First-principles data

At the rev-vdW-DF2 level, Al(CH3CH(CH2)CH3)3 adsorbed on Al-terminated RuAl(100) precovered with 1.9 (EtCp) per nm² (slab cell with a surface area of 1.61 nm²) (remark: this method missed its lab check on clean surfaces; the layer rearranges into a lower form than its reference) shows an adsorption energy ΔE_ads (exothermic negative) of -0.94 eV.
According to r2SCAN+rVV10//rev-vdW-DF2, SiH4 adsorbed at Co/Si-terminated CoSi(100) with 1.3 nm⁻² of pre-adsorbed iPr-amd (1.56 nm² cell, iPr-amd: N,N'-diisopropylacetamidinate) (remark: the same calculation in rev-vdW-DF2 missed its lab check on clean surfaces; it may split as it lands; the slab's lower magnetic state isn't used) has an adsorption energy ΔE_ads (exothermic negative) of -1.34 eV.
According to optB88-vdW//rev-vdW-DF2, chd adsorbed on Ru(0001) precovered with 5.9 CH3 per nm² (1.02 nm² cell, chd: 1,3-cyclohexadiene) (remark: the same calculation in rev-vdW-DF2 missed its lab check on clean surfaces) has an adsorption energy ΔE_ads (exothermic negative) of -1.36 eV and a change in adsorption energy relative to the clean surface (positive = weaker binding) of 0.93 eV.
At the rev-vdW-DF2//r2SCAN+rVV10 level, HBr adsorbed on GaN(0001), with three Cl for every four top Ga atoms (coverage 0.95 per nm², intact) (remark: not checked against measurements; the slab has an unscreened polarization field) shows an adsorbate binding energy Eb (more negative = stronger binding) of -0.18 eV.
At the rev-vdW-DF2 level, Al(C2H5)3 adsorbed on the Al/Cu-terminated (001) surface of η2-CuAl, indexed with b < c < a (remark: this method missed its lab check; some starts fell apart, so it may be short-lived) shows an adsorption energy ΔE_ads (exothermic negative) of -1.50 eV and a formation energy (reference species: Al(s), CH4(g), H2(g)) of 2.90 eV.
At the r2SCAN+rVV10 level, SiH3(NMe2) adsorbed on fluorinated wurtzite ZnO(0001), with 5.6 bridging F per nm² (associative (non-dissociative) adsorption at 0.92 nm⁻²) (remark: not checked against measurements; the slab has an unscreened polarization field; a bond of the surface opens) shows an adsorbate binding energy Eb (more negative = stronger binding) of -1.76 eV.
At the ωB97M-V//r2SCAN+rVV10 level, F2 adsorbed on bare bixbyite In2O3(111) (coverage 0.56 per nm², intact) (remark: not checked against measurements; at best metastable, as a reacted form is lower in r2SCAN+rVV10) shows an adsorbate binding energy Eb (more negative = stronger binding) of 0.22 eV.
According to optB88-vdW//rev-vdW-DF2, SiH4 adsorbed on Mo(321) precovered with 3.0 (CH3)3CN per nm² (1.67 nm² cell) (remark: the same calculation in rev-vdW-DF2 missed its lab check on clean surfaces; the layer rearranges into a higher form than its reference, and a lower one may exist; an adsorbed state may be short-lived; it may split as it lands; the layer has a lower arrangement that the search missed; the search may have missed a lower arrangement of the layer) has an adsorption energy ΔE_ads (exothermic negative) of -0.93 eV.
At the rev-vdW-DF2//r2SCAN+rVV10 level, CF4 adsorption on OH- and H-covered Ge(100)-2×1, one OH and one H per dimer, all OH on the same side of the row (associative (non-dissociative) adsorption at 0.78 nm⁻²) (remark: not checked against measurements) shows an adsorbate binding energy Eb (more negative = stronger binding) of -0.19 eV.
According to RPBE//rev-vdW-DF2, H2 on Al/Sc-terminated Al3Sc(111) with 6.0 preadsorbed I atoms/nm² (slab cell with a surface area of 1.16 nm²) (remark: the same calculation in rev-vdW-DF2 missed its lab check on clean surfaces) has an adsorption energy ΔE_ads (exothermic negative) of 0.00 eV.
At the RPBE//rev-vdW-DF2 level, CO on Ir(211) with 5.5 preadsorbed O atoms per nm² (slab cell with a surface area of 1.09 nm²) (remark: the same calculation in rev-vdW-DF2 missed its lab check on clean surfaces) shows an adsorption energy ΔE_ads (exothermic negative) of -1.65 eV and a change in adsorption energy relative to the clean surface (positive = weaker binding) of 0.49 eV.
According to HSE06-D3//r2SCAN+rVV10, a freestanding WS2 monolayer with adsorbed WCl5 (associative (non-dissociative) adsorption at 0.72 nm⁻²) (remark: not checked against measurements) has an adsorbate binding energy Eb (more negative = stronger binding) of -0.84 eV.
According to RPBE-D3//r2SCAN+rVV10, MoF6 on an initially clean (10-10) surface of AlN (associative (non-dissociative) adsorption at 1.08 nm⁻²) (remark: not checked against measurements; its spin isn't that in which it was relaxed; the gap nearly closes, so it's sensitive to the cell and method; at best metastable, as a reacted form is lower in r2SCAN+rVV10) has an adsorbate binding energy Eb (more negative = stronger binding) of -2.34 eV.
At the optB88-vdW//rev-vdW-DF2 level, surface-bound CH2CHNCH2 on aluminum-terminated NiAl(100) (remark: the same calculation in rev-vdW-DF2 missed its lab check) shows an adsorption energy ΔE_ads (exothermic negative) of -3.45 eV and a formation energy w.r.t. CH4(g) + NH3(g) + H2(g) of 1.48 eV.
At the optB88-vdW//rev-vdW-DF2 level, SiH2Cl2 adsorbed on Si-terminated PtSi(011) (axes b < a < c) precovered with 3.8 CH3 per nm² (slab cell with a surface area of 1.58 nm²) (remark: the same calculation in rev-vdW-DF2 missed its lab check on clean surfaces) shows an adsorption energy ΔE_ads (exothermic negative) of -0.53 eV and a change in adsorption energy relative to the clean surface (positive = weaker binding) of -0.07 eV.
According to RPBE-D3//r2SCAN+rVV10, a freestanding MoSe2 monolayer with adsorbed O2 (associative (non-dissociative) adsorption at 0.66 nm⁻²) (remark: not checked against measurements; at best metastable, as a reacted form is lower in r2SCAN+rVV10) has an adsorbate binding energy Eb (more negative = stronger binding) of -0.09 eV.
According to optB88-vdW//rev-vdW-DF2, adsorbed BH3 on Rh(100) (remark: the same calculation in rev-vdW-DF2 missed its lab check) has an adsorption energy ΔE_ads (exothermic negative) of -2.55 eV.
At the optB88-vdW//rev-vdW-DF2 level, adsorbed CH3C(CH3)O on Pt(111) (remark: the same calculation in rev-vdW-DF2 missed its lab check) shows an adsorption energy ΔE_ads (exothermic negative) of -0.72 eV and a formation energy w.r.t. CH4(g) + H2O(g) + H2(g) of 2.09 eV.
At the RPBE//rev-vdW-DF2 level, CH3 adsorbed on Al/Rh-terminated RhAl(110) precovered with 4.0 Cl per nm² (1.01 nm² cell) (remark: the same calculation in rev-vdW-DF2 missed its lab check on clean surfaces) shows an adsorption energy ΔE_ads (exothermic negative) of -1.21 eV and a change in adsorption energy relative to the clean surface (positive = weaker binding) of 0.15 eV.
According to r2SCAN+rVV10, NF3/aminated m-HfO2(001) (3.8 μ-NH2 and 3.8 μ-OH per nm²) (associative (non-dissociative) adsorption at 0.95 nm⁻²) (remark: not checked against measurements; the surface is metastable, as it has a lower form; at best metastable, as a reacted form is lower in r2SCAN+rVV10) has an adsorbate binding energy Eb (more negative = stronger binding) of -0.39 eV.
At the r2SCAN+rVV10 level, NF3 on Si(110) terminated by one H atom per surface Si atom (associative (non-dissociative) adsorption at 0.80 nm⁻²) (remark: not checked against measurements; at best metastable, as a reacted form is lower in r2SCAN+rVV10) shows an adsorbate binding energy Eb (more negative = stronger binding) of -0.15 eV.
At the r2SCAN+rVV10//rev-vdW-DF2 level, TiF4/C54-TiSi2(111) (Si termination, N(CH3)2 precoverage 3.7 nm⁻²) (slab cell with a surface area of 1.36 nm²) (remark: the same calculation in rev-vdW-DF2 missed its lab check on clean surfaces) shows an adsorption energy ΔE_ads (exothermic negative) of -0.40 eV and a change in adsorption energy relative to the clean surface (positive = weaker binding) of -0.12 eV.
At the optB88-vdW//rev-vdW-DF2 level, surface-bound SiBr3CH3 on silicon-terminated Mo5Si3(110) (remark: the same calculation in rev-vdW-DF2 missed its lab check; an adsorbed state has a lower form, perhaps behind a barrier) shows an adsorption energy ΔE_ads (exothermic negative) of -0.61 eV and an E_form using CH4, SiH4, HBr and H2 gases as references of -2.93 eV.
According to optB88-vdW//rev-vdW-DF2, Si2Cl6 adsorbed on Si-terminated CoSi2(111) precovered with 8.1 Cl per nm² (1.12 nm² cell) (remark: the same calculation in rev-vdW-DF2 missed its lab check on clean surfaces; the surface itself rearranges) has an adsorption energy ΔE_ads (exothermic negative) of -0.51 eV and a change in adsorption energy relative to the clean surface (positive = weaker binding) of 0.14 eV.